First-principles data

- wurtzite GaN (P63mc), interstitial Fe, charge +2, spin 2, about Cs symmetry, nucleus: Ga with 4 N at 1.85 to 2.07 Å and 1 Fe at 2.40 Å, 2.4 Å from the atom with the most spin, mean of 2 alike: DD-PBE0 on HSE06 geometries ⁶⁹Ga quadrupolar coupling constant C<sub>Q</sub> -46.3 MHz, net spin within the atom's Voronoi cell -0.001 electrons
- beta-Ga<sub>2</sub>O<sub>3</sub> (C2/m), Si substitutional on Ga paired with an O interstitial, charge 0, spin 1/2, on the Ga site with 4 O at a mean 1.84 Å, about C1 symmetry, nucleus: Ga with 6 O at 1.93 to 2.12 Å, 2.6 Å from the atom with the most spin: PBEsol on HSE06 geometries (remark: this charge is never the stable one) ⁶⁹Ga quadrupolar coupling constant C<sub>Q</sub> -14.5 MHz, net spin within the atom's Voronoi cell -0.002 electrons